When gaseous SnCl2(OMe2) (name: dichloro(dimethyl ether)tin) is calculated with G0W0@ωB97X-D3(BJ)//ωB97X-D3(BJ) (remark: not checked against measurements), the binding energy of occupied level 8 (counted from the highest, with levels of like energy grouped) is 13.6 eV, the binding energy of occupied level 9 (counted from the highest, with levels of like energy grouped) is 14.7 eV, the binding energy of occupied level 10 (counted from the highest, with levels of like energy grouped) is 15.2 eV, the binding energy of occupied level 11 (counted from the highest, with levels of like energy grouped) is 15.3 eV, the binding energy of occupied level 12 (counted from the highest, with levels of like energy grouped) is 17.4 eV and the binding energy of occupied level 13 (counted from the highest, with levels of like energy grouped) is 17.5 eV.

We ran G0W0@ωB97X-D3(BJ)//ωB97X-D3(BJ) on gaseous Zn(OSiMe3)2 (name: bis(trimethylsiloxo)zinc) (remark: not checked against measurements) and found that its binding energy of occupied level 8 (counted from the highest, with levels of like energy grouped) is 13.5 eV, its binding energy of occupied level 9 (counted from the highest, with levels of like energy grouped) is 13.9 eV, its binding energy of occupied level 10 (counted from the highest, with levels of like energy grouped) is 14.4 eV, its binding energy of occupied level 11 (counted from the highest, with levels of like energy grouped) is 14.4 eV, its binding energy of occupied level 12 (counted from the highest, with levels of like energy grouped) is 14.6 eV and its binding energy of occupied level 13 (counted from the highest, with levels of like energy grouped) is 15.5 eV.

When gaseous AlMe2(SiCl3) (name: dimethyl(trichlorosilyl)aluminium) is calculated with G0W0@ωB97X-D3(BJ)//ωB97X-D3(BJ) (remark: not checked against measurements), the binding energy of occupied level 8 (counted from the highest, with levels of like energy grouped) is 14.2 eV, the binding energy of occupied level 9 (counted from the highest, with levels of like energy grouped) is 14.3 eV, the binding energy of occupied level 10 (counted from the highest, with levels of like energy grouped) is 14.4 eV, the binding energy of occupied level 11 (counted from the highest, with levels of like energy grouped) is 17.4 eV, the binding energy of occupied level 12 (counted from the highest, with levels of like energy grouped) is 22.3 eV and the binding energy of occupied level 13 (counted from the highest, with levels of like energy grouped) is 25.0 eV.

When gaseous Al(NCO)3 (name: tris(isocyanato)aluminium) is calculated with G0W0@ωB97X-D3(BJ)//ωB97X-D3(BJ) (remark: not checked against measurements), the binding energy of occupied level 8 (counted from the highest, with levels of like energy grouped) is 18.5 eV, the binding energy of occupied level 9 (counted from the highest, with levels of like energy grouped) is 20.1 eV, the binding energy of occupied level 10 (counted from the highest, with levels of like energy grouped) is 29.3 eV and the binding energy of occupied level 11 (counted from the highest, with levels of like energy grouped) is 34.3 eV.

We ran G0W0@ωB97X-D3(BJ)//ωB97X-D3(BJ) on gaseous AlMe2(SiH3) (name: dimethyl(silyl)aluminium) (remark: not checked against measurements) and found that its binding energy of occupied level 8 (counted from the highest, with levels of like energy grouped) is 21.9 eV.

We ran G0W0@ωB97X-D3(BJ)//ωB97X-D3(BJ) on gaseous InMe2(O2CH) (name: (formato)dimethylindium) (remark: not checked against measurements) and found that its binding energy of occupied level 8 (counted from the highest, with levels of like energy grouped) is 16.7 eV, its binding energy of occupied level 9 (counted from the highest, with levels of like energy grouped) is 20.0 eV, its binding energy of occupied level 10 (counted from the highest, with levels of like energy grouped) is 21.9 eV, its binding energy of occupied level 11 (counted from the highest, with levels of like energy grouped) is 21.9 eV, its binding energy of occupied level 12 (counted from the highest, with levels of like energy grouped) is 24.3 eV and its binding energy of occupied level 13 (counted from the highest, with levels of like energy grouped) is 24.6 eV.

We ran G0W0@ωB97X-D3(BJ)//ωB97X-D3(BJ) on gaseous CdI2 (name: cadmium diiodide) (remark: not checked against measurements) and found that its binding energy of occupied level 8 (counted from the highest, with levels of like energy grouped) is 21.7 eV.

We ran G0W0@ωB97X-D3(BJ)//ωB97X-D3(BJ) on gaseous InHEt2 (name: diethylhydridoindium) (remark: not checked against measurements) and found that its binding energy of occupied level 8 (counted from the highest, with levels of like energy grouped) is 15.0 eV, its binding energy of occupied level 9 (counted from the highest, with levels of like energy grouped) is 19.8 eV, its binding energy of occupied level 10 (counted from the highest, with levels of like energy grouped) is 23.3 eV, its binding energy of occupied level 11 (counted from the highest, with levels of like energy grouped) is 23.9 eV and its binding energy of occupied level 12 (counted from the highest, with levels of like energy grouped) is 24.2 eV.

We ran G0W0@ωB97X-D3(BJ)//ωB97X-D3(BJ) on gaseous ZnMe(StBu) (name: (tert-butanethiolato)(methyl)zinc) (remark: not checked against measurements) and found that its binding energy of occupied level 8 (counted from the highest, with levels of like energy grouped) is 14.0 eV, its binding energy of occupied level 9 (counted from the highest, with levels of like energy grouped) is 15.3 eV, its binding energy of occupied level 10 (counted from the highest, with levels of like energy grouped) is 15.3 eV, its binding energy of occupied level 11 (counted from the highest, with levels of like energy grouped) is 15.4 eV, its binding energy of occupied level 12 (counted from the highest, with levels of like energy grouped) is 16.7 eV and its binding energy of occupied level 13 (counted from the highest, with levels of like energy grouped) is 16.9 eV.

When gaseous SnCl3(NEtMe) (name: trichloro(ethylmethylamido)tin) is calculated with G0W0@ωB97X-D3(BJ)//ωB97X-D3(BJ) (remark: not checked against measurements), the binding energy of occupied level 8 (counted from the highest, with levels of like energy grouped) is 14.0 eV, the binding energy of occupied level 9 (counted from the highest, with levels of like energy grouped) is 15.1 eV, the binding energy of occupied level 10 (counted from the highest, with levels of like energy grouped) is 15.6 eV, the binding energy of occupied level 11 (counted from the highest, with levels of like energy grouped) is 16.2 eV, the binding energy of occupied level 12 (counted from the highest, with levels of like energy grouped) is 16.4 eV and the binding energy of occupied level 13 (counted from the highest, with levels of like energy grouped) is 17.2 eV.

When gaseous AlEt (name: ethylaluminium) is calculated with G0W0@ωB97X-D3(BJ)//ωB97X-D3(BJ) (remark: not checked against measurements), the binding energy of occupied level 8 (counted from the highest, with levels of like energy grouped) is 23.8 eV.

We ran G0W0@ωB97X-D3(BJ)//ωB97X-D3(BJ) on gaseous InMe2(NCO) (name: (isocyanato)dimethylindium) (remark: not checked against measurements) and found that its binding energy of occupied level 8 (counted from the highest, with levels of like energy grouped) is 16.7 eV, its binding energy of occupied level 9 (counted from the highest, with levels of like energy grouped) is 22.2 eV, its binding energy of occupied level 10 (counted from the highest, with levels of like energy grouped) is 22.2 eV, its binding energy of occupied level 11 (counted from the highest, with levels of like energy grouped) is 24.8 eV, its binding energy of occupied level 12 (counted from the highest, with levels of like energy grouped) is 27.6 eV and its binding energy of occupied level 13 (counted from the highest, with levels of like energy grouped) is 32.7 eV.

When gaseous SbFCl2 (name: dichlorofluoroantimony) is calculated with G0W0@ωB97X-D3(BJ)//ωB97X-D3(BJ) (remark: not checked against measurements), the binding energy of occupied level 8 (counted from the highest, with levels of like energy grouped) is 15.5 eV, the binding energy of occupied level 9 (counted from the highest, with levels of like energy grouped) is 19.1 eV, the binding energy of occupied level 10 (counted from the highest, with levels of like energy grouped) is 25.1 eV, the binding energy of occupied level 11 (counted from the highest, with levels of like energy grouped) is 26.0 eV and the binding energy of occupied level 12 (counted from the highest, with levels of like energy grouped) is 36.1 eV.

We ran G0W0@ωB97X-D3(BJ)//ωB97X-D3(BJ) on gaseous SiCl(OMe) (name: chloro(methoxo)silicon) (remark: not checked against measurements) and found that its binding energy of occupied level 8 (counted from the highest, with levels of like energy grouped) is 23.3 eV, its binding energy of occupied level 9 (counted from the highest, with levels of like energy grouped) is 24.9 eV and its binding energy of occupied level 10 (counted from the highest, with levels of like energy grouped) is 31.8 eV.

We ran G0W0@ωB97X-D3(BJ)//ωB97X-D3(BJ) on gaseous GaMeI2 (name: diiodo(methyl)gallium) (remark: not checked against measurements) and found that its binding energy of occupied level 8 (counted from the highest, with levels of like energy grouped) is 14.8 eV, its binding energy of occupied level 9 (counted from the highest, with levels of like energy grouped) is 20.7 eV, its binding energy of occupied level 10 (counted from the highest, with levels of like energy grouped) is 21.5 eV, its binding energy of occupied level 11 (counted from the highest, with levels of like energy grouped) is 22.5 eV and its binding energy of occupied level 12 (counted from the highest, with levels of like energy grouped) is 27.1 eV.

When gaseous ZnCl2(OH2) (name: aquadichlorozinc) is calculated with G0W0@ωB97X-D3(BJ)//ωB97X-D3(BJ) (remark: not checked against measurements), the binding energy of occupied level 8 (counted from the highest, with levels of like energy grouped) is 17.9 eV, the binding energy of occupied level 9 (counted from the highest, with levels of like energy grouped) is 18.6 eV, the binding energy of occupied level 10 (counted from the highest, with levels of like energy grouped) is 21.1 eV, the binding energy of occupied level 11 (counted from the highest, with levels of like energy grouped) is 24.0 eV, the binding energy of occupied level 12 (counted from the highest, with levels of like energy grouped) is 24.4 eV and the binding energy of occupied level 13 (counted from the highest, with levels of like energy grouped) is 34.6 eV.

We ran G0W0@ωB97X-D3(BJ)//ωB97X-D3(BJ) on gaseous AlCpMe2 (name: (cyclopentadienyl)dimethylaluminium) (remark: not checked against measurements) and found that its binding energy of occupied level 8 (counted from the highest, with levels of like energy grouped) is 14.0 eV, its binding energy of occupied level 9 (counted from the highest, with levels of like energy grouped) is 14.7 eV, its binding energy of occupied level 10 (counted from the highest, with levels of like energy grouped) is 17.8 eV, its binding energy of occupied level 11 (counted from the highest, with levels of like energy grouped) is 18.2 eV, its binding energy of occupied level 12 (counted from the highest, with levels of like energy grouped) is 21.4 eV and its binding energy of occupied level 13 (counted from the highest, with levels of like energy grouped) is 22.8 eV.

We ran G0W0@ωB97X-D3(BJ)//ωB97X-D3(BJ) on gaseous In(NH2)3 (name: triamidoindium) (remark: not checked against measurements) and found that its binding energy of occupied level 8 (counted from the highest, with levels of like energy grouped) is 26.1 eV.